* FeMn₈Ge₇N₁₆ in P4̄, No. 81: r²SCAN shear modulus G 71 GPa, Young's modulus of elasticity 187 GPa
* garnet-type Mo₂Lu₃Li₃O₁₂: r2SCAN+U shear modulus G 79 GPa, Young's modulus of elasticity 201 GPa
* Mo₄Ti₃C₇ in R3̄m, No. 166: r²SCAN shear modulus G 210 GPa, Young's modulus of elasticity 517 GPa
* MoK₁₂O₆ in R3̄, No. 148: r²SCAN shear modulus G 3 GPa, Young's modulus of elasticity 8 GPa
* ReMoO₆ in Fm3̄m, No. 225: r2SCAN+U shear modulus G 131 GPa, Young's modulus of elasticity 334 GPa
* In3AsS3 in Cm: r2SCAN+rVV10 shear modulus G 15 GPa, Young's modulus of elasticity 39 GPa
* Zn2AlPSe2 in Cmc21: r2SCAN+rVV10 shear modulus G 35 GPa, Young's modulus of elasticity 90 GPa
* Ga₄NiCu₉Li₂S₁₆ in I4̄2m, No. 121: r²SCAN shear modulus G 24 GPa, Young's modulus of elasticity 65 GPa